Task: estimate the DD-RSH-CAM with spin-orbit coupling result for BiSeBr in Pnma, no. 62.
Answer: computed band gap Eg 1.73 eV
As measured, BiSeBr (Pnma) has an optical gap of 1.54 eV (light polarised E perpendicular to c).